First-principles data

When the reaction O-H* + Hf(NMe2)4 → O-Hf(NMe2)3* + HNMe2 (Hf(NMe2)4 = tetrakis(dimethylamido)hafnium) at a full inhibitor layer of butyltrihydroxysilane (bound by Si(nBu)(OH)3 + OH* → SiC4H11O3* + H2O; 4.2 per nm²) on amorphous HfO2 surface with an OH density of 6.7 nm⁻² (surface cell area 1.19 nm², p = 10 Pa) is calculated with transition-state theory on rev-vdW-DF2//r2SCAN+rVV10 (remark: not checked against measurements; from a constrained structure, not a true saddle; one patch of a glass that a learned potential made; other bonds change too; the reference layer relaxed to a lower form; with estimated vibrations), the log10 of the rate constant of the reaction from the adsorbed state in s⁻¹ (250 °C) is -48.4.